DFT results

gas-phase reaction AlH2(OtBu) → AlH(OtBu) + H by r2SCAN-D4//PBE0-D3(BJ) (remark: not checked against measurements) -> DH_298 (bond dissociation enthalpy) 334.7 kJ mol⁻¹